DFT results

PBEsol gives Co$_3$PtCu$_3$ (space group No. 44) a net spin moment of 0.7 Bohr magnetons per atom. r²SCAN+rVV10 predicts that MnGeTe$_3$ (space group No. 148) (magnetic moments reversed on every other (0001) plane) has a net spin moment of 0.0 Bohr magnetons per atom. rVV10 gives HfZrTi$_2$V$_2$Ru$_2$ (space group No. 115) (in the unit cell of HfZrTi$_2$Mn$_2$Ru$_2$) a net spin moment of 0.3 Bohr magnetons per atom. BEEF-vdW gives FeCoPd4Ni10 (space group C2/m) (-0.5% uniaxial strain along [010]) a net spin moment of 0.7 Bohr magnetons per atom.